The 119Sn Mössbauer effect in BaPd<sub>2</sub>Sn<sub>5</sub> in Immm was studied in r2SCAN meta-GGA, where its average isomer shift relative to CaSnO<sub>3</sub> or SnO<sub>2</sub> equals 2.36 mm/s.
Within r2SCAN meta-GGA, the 119Sn Mössbauer effect in CaNiSn<sub>3</sub> in Cmmm is found to have an average isomer shift relative to CaSnO<sub>3</sub> or SnO<sub>2</sub> of 1.95 mm/s.